DFT (r2SCAN) predicts that Si at the Σ3 (112)[1-10] symmetric tilt grain boundary (coherent twin) in bcc Mo (substituting for Mo, 2.74 solute atoms per nm²) has a smallest distance between an silicon atom and any molybdenum atom of 2.64 Å, a silicon solute charge by Bader partitioning of -0.57 e and a dilation normal to the GB plane relative to the clean GB of -0.07 Å.